Calculated properties

Holes in BaPF7 (space group P-1, triclinic) was studied in r2SCAN with spin–orbit coupling, where its S at carrier concentration 1e+18 cm⁻³ and T = 600 K equals 745 μV K⁻¹, its S at carrier concentration 1e+19 cm⁻³ and T = 600 K equals 546 μV K⁻¹, its S at carrier concentration 1e+20 cm⁻³ and T = 600 K equals 347 μV K⁻¹ and its S at carrier concentration 1e+21 cm⁻³ and T = 600 K equals 137 μV K⁻¹.